First-principles data

SrCaSn2S4 (P2/m) by HSE06 → harmonic mean of the directional hole effective masses 0.338 m0